1. product complex of the gas-phase reaction Si(CH3)3(N(CH3)2) + Si(O)(OSiH3)3 → Si(CH3)3(N(CH2)(CH3)) + Si(OH)(OSiH3)3, doublet; second reactant: a molecular model of a non-bridging oxygen, which is an Si-O radical; surface modeled: silica: ωB97M-V//ωB97X-D3(BJ) (remark: not checked against measurements) relative enthalpy at 298 K (vs. separated reactants) -172.6 kJ mol⁻¹
2. CCO* dissociation to C2* + O* at the (111) surface of rhodium: r²SCAN+rVV10//rev-vdW-DF2 (remark: the same calculation in rev-vdW-DF2 missed its lab check; the slab's lower magnetic state isn't used) forward activation barrier from the adsorbed reactant 2.64 eV
3. low quartz (silica), V_Si, charge -3, spin 1/2, about C1 symmetry, nucleus: Si with 4 O at 1.57 to 1.66 Å, 3.75 Å from the atom with the most spin: DD-PBE0 on HSE06 geometries (remark: HSE06, which gave the structure, may spread the hole too far) Voronoi spin population of the atom 0.008 electrons
4. clean Pt(111) surface after uptake of 15.0 H atoms/nm², simulation cell with a 0.80 nm² cross-section parallel to the surface: r²SCAN+rVV10 (remark: a rebuilt layer, which a real surface needn't reach; r2SCAN+rVV10's magnetism here may be an artefact) average Bader charge, before surface modification, on surface Pt atoms that receive 1 added H -0.05 e, mean atoms-in-molecules (AIM) Bader charge after the modification for surface Pt having 1 added H in its coordination shell 0.03 e, mean Pt–Pt back-bond length before modification, for back bonds that stay intact, surface Pt bonded to 1 of the added H 2.780 angstrom, mean Pt–Pt back-bond length after modification, intact back bonds of surface Pt bonded to 1 added H 2.799 angstrom
5. amorphous Al2O3 with 7.2 OH per nm², surface O atom (bonded to H, and to Si of the adsorbate; donating an H bond to O; 1.2 Å below the adsorbate-free surface's top heavy atom) beside reacted SiH2 (turned into H3OSi (with OH from the slab, on Al)), coverage 0.90 per nm²: r²SCAN+rVV10 (remark: one small patch, and a learned potential made the glass; the surface is metastable, as it has a lower form; other products may be lower) bond length d(O-H) 0.97 angstrom, O–Si bond length to the adsorbate 1.70 angstrom, H···acceptor distance of the hydrogen bond donated to O 2.14 angstrom
6. CCCH₂CH(O)O* dissociation to CCCHCH(O)O* + H* at the (110) surface of tungsten: rev-vdW-DF2 (remark: this method missed its lab check) forward activation barrier from the adsorbed reactant 0.99 eV
7. 4H-silicon carbide, Ca_Si, at the k site of Si, total magnetic moment 2 μ_B for q = 0 and 1 μ_B for q = -1: DD-r²SCAN (remark: the spin is unsure; from an extrapolated curve; such barriers missed their lab check, and real ones can be far lower) classical barrier for electron capture at charge state 0 (configuration-coordinate diagram) 2.29 eV
8. half-Heusler NiZnSb: TASK (remark: not checked against measurements) spin-summed Fermi surface area 30.9 Å⁻², average Fermi velocity 9.59 ×10⁵ m/s, DOS at EF 0.346 states/(eV atom)
9. [Ru(H₂O)₆]³⁺(aq) + C₂H₂N₃⁻(aq) ⇌ [Ru(C₂H₃N₃)(OH)(H₂O)₄]²⁺(aq) + H₂O, ligand, in any protonation state: 1,2,3-triazole: PBE0-D3(BJ)/SMD//B3LYP-D4 with 12 explicit outer waters (remark: the same calculation in ωB97M-V/SMD missed its lab check; the method's mean absolute error on like measurements is 2.2 log units) binding constant expressed as log10 K at 25 °C 16.2
10. clean In₂O₃(111) (bixbyite, space group Ia-3), Cl atom (bonded to 2 In of the surface) of the adsorbed product of the step HfCl4 → HfCl3* + Cl*, adsorption density 0.56 nm⁻²: HSE06 ΔSCF on r²SCAN+rVV10 geometries (remark: its lab check passed, but had no case like this; the product may have lower forms) Cl 2p3/2 BE (vs. E_vac of the adsorbate-free surface, one-point calibration to experiment) 203.51 eV
11. amorphous indium zinc oxide with an atomic In:Zn ratio of 1:3, O atom (bonded to 4 Zn; 3.56 Å from the defect) at interstitial H (charge +1; as a hydroxyl; nearest metals Zn at 2.3 Å, Zn at 2.4 Å, Zn at 2.5 Å, Zn at 2.6 Å and Zn at 2.7 Å): DFT (r2SCAN) (remark: not checked against measurements; a learned potential made the glass; without the cell's charged background, about 0.2 eV higher per unit of positive charge; with the core hole its sign may differ) O 1s BE shift (initial state only) vs. mean O BE of the defect-free film 0.34 eV, change in the atom's initial-state O 1s binding energy on introducing the defect 0.70 eV
12. reaction Ru(C2H5)Cp(CO)2* + O* → Ru(cyclo[CCHCHCHCH])(C2H5)(CO)2* + OH* on Ru(10-15): harmonic transition-state theory on r²SCAN+rVV10//rev-vdW-DF2 (remark: the same calculation in rev-vdW-DF2 missed its lab check on barriers) lg(kf/s⁻¹) at 200 °C, site-normalised, unit coverages -1.4, lg(kf/s⁻¹) at 300 °C, site-normalised, unit coverages 1.0, lg(kf/s⁻¹) at 400 °C, site-normalised, unit coverages 2.7, log10 of the reverse reaction rate per site in s⁻¹ at unit coverages and 300 °C -12.0
13. Ti(CH3C(CH2)CH3)Cl3 adsorbed on Al-terminated Al3Ti(110): r²SCAN+rVV10//rev-vdW-DF2 (remark: the same calculation in rev-vdW-DF2 missed its lab check) formation energy referenced to solid Ti and gas-phase CH₄, HCl and H₂ -2.69 eV
14. SiH₂Cl* on Si-terminated t-MoSi₂(112): RPBE//rev-vdW-DF2 (remark: the same calculation in rev-vdW-DF2 missed its lab check; some starts fell apart, so it may be short-lived) formation energy taking SiH₄(g), HCl(g) and H₂(g) as reference states -1.16 eV
15. reaction Ni(CH3CH(CH2)CH3)(tmeda)Cl* → Ni(tmeda)Cl* + CH3CH(CH2)CH3* on Al/Ni-terminated NiAl(110), tmeda: tetramethylethylenediamine: RPBE//rev-vdW-DF2 (remark: this method puts whole depositions too far uphill) reaction energy at infinite separation of the adsorbed species -0.38 eV
16. amorphous InGaZnO4, O atom (bonded to 2 Ga and 1 Zn; 3.65 Å from the defect) at an O vacancy (charge +2; the missing O was bonded to 2 Ga and 1 Zn; nearest metals Zn at 1.9 Å, Ga at 2.1 Å, Ga at 2.7 Å, In at 3.6 Å and Ga at 3.8 Å): DFT (r2SCAN) (remark: not checked against measurements; a learned potential made the glass; includes a lasting rearrangement of the glass; without the cell's charged background, about 0.2 eV higher per unit of positive charge; with the core hole its sign may differ) O 1s BE shift (initial state only) vs. mean O BE of the defect-free film 0.23 eV, change in the atom's initial-state O 1s binding energy on introducing the defect -0.07 eV